Calculations on SiMe4 adsorbed on hydroxylated anatase TiO2(001), with 4.7 terminal OH per nm² (coverage 0.78 per nm², intact) with r2SCAN+rVV10 (remark: not checked against measurements; the real surface's reconstruction is left out) yield an adsorption energy (negative if bound) of -0.46 eV.
With rev-vdW-DF2, we obtain for SiF2 adsorbed on Mo(110) precovered with 14.3 Si per nm² (1.12 nm² cell) a net Bader charge on the adsorbate of -0.05 e, a work function change on adsorption of 0.17 eV and a highest harmonic wavenumber of the adsorbate of 857 cm-1.
Calculations on the band of the Si-O stretch of OH bonded to Ru and Si (mixed with the motion of the slab's own bonds; bend of CH bonded to two C and Ru; one mode per cell) at the reacting site after the step O-H* + Ru(EtCp)(dmpd) → O-Ru(EtCp)* + Hdmpd (dmpd = 2,4-dimethylpentadienyl) on SiO2(101) (α-cristobalite, 4.9 single silanols/nm²) (simulation cell of 1.6 nm²) with r2SCAN+rVV10 (remark: the product may have lower forms) yield a mean length of the stretching bonds of 1.660 Å, a Cartesian force constant between the bond's two atoms (along the bond) of 21.0 eV/Å² and a share of the named motion in the band of 50 %.
With DD-r2SCAN, we obtain for a Ta interstitial in monoclinic hafnia (P2_1/c) (spin magnetic moments of 1 and 0 μB in charge states +4 and +3, respectively) (remark: the spin is unsure; an unsure charge correction; such values missed their lab check) an emission width at 0 K (electron capture at charge +4) of 0.48 eV.
With RPBE//r2SCAN+rVV10, we obtain for the reaction Ca* + 2 F* + 2 Al(CH3)3(g) → Ca vacancy + Ca(CH3)2(g) + 2 AlF(CH3)2(g) at a top Ca atom (originally bonded to 7 F) on CaF2 (111) surface (cell area 1.52 nm²) (remark: r2SCAN+rVV10 missed its lab check on which materials etch) an overall reaction energy per atom removed of 6.01 eV.
Calculations on polar orthorhombic (Pca21) Hf0.5Zr0.5O2 with Mg on 3.12% of the cation sites and compensating vacancies on 1.56% of the O sites ((111) film at +1% biaxial strain, one quasi-random Zr16Hf15MgO63 cell, uniform polarization reversal through the tetragonal structure) with PBEsol (remark: not checked against measurements; the tetragonal structure is distorted) yield a switching barrier of 40.5 meV per formula unit, an energy of the reversed state relative to the start, with the dopants left in place of 7.3 meV per formula unit and a spontaneous polarization (half the charge switched along c) of 47.9 μC/cm².
With r2SCAN+rVV10, we obtain for wurtzite Zn0.67Mg0.33O with Ca on 8.33% of the cation sites (stress-free, one quasi-random Zn28Mg16Ca4O48 cell) a mean Born effective charge of O (perpendicular to c) of -1.98 e and a mean Born effective charge of O (along c) of -2.03 e.
With rev-vdW-DF2, we obtain for formation of cyclo[C(CHCH2)CHCHCHCH]* and H* from cyclo[C(CHCH3)CHCHCHCH]* on the Rh(211) facet (remark: this method missed its lab check) an activation barrier from the adsorbed reactant of 0.35 eV and an energy of the transition state relative to the gas-phase reactant of -3.32 eV.